With r²SCAN+rVV10, we obtain for BaZrO3 (perovskite, 8 f.u.) with Na-for-Ba substitution (×2) and O vacancy (×1) (lowest arrangement found, stress-free, space group Pmm2) (remark: not checked against measurements) an average distance from Ba to its bonded neighbors of 2.906 Å, a minimum bond length around Ba of 2.781 Å, a Ba-site ECoN of 11.0, a maximum displacement of barium atoms from their ideal sites of 0.11 Å, an average distance from Na to its bonded neighbors of 2.701 Å and a minimum bond length around Na of 2.528 Å.